Simulation summary

Hf-Zr-Ag compound HfZr2Ag (No. 123) | AM05 (remark: doubtful: it includes the strain energy of another functional's geometry) | enthalpy of formation -0.09 eV atom⁻¹
magnesium silver hydride (Mg2AgH5) (No. 63) | hybrid DFT (HSE06) | enthalpy of formation -0.01 eV atom⁻¹
LuZrSbO6 (No. 149) | SevenNet-l3i5 (machine-learned potential) | enthalpy of formation -2.66 eV atom⁻¹
CdV2S6 (C2/m) | r2SCAN+D3(BJ) (remark: doubtful: it includes the strain energy of another functional's geometry) | enthalpy of formation -0.74 eV atom⁻¹